Calculated properties

TiSnS₄ (No. 74) | DFT (LDA) | calculated bandgap: 0.00 eV
ZnCdSnO₄ (No. 26) | MACE-MPA-0 (machine-learned potential) | enthalpy of formation: -1.52 eV atom⁻¹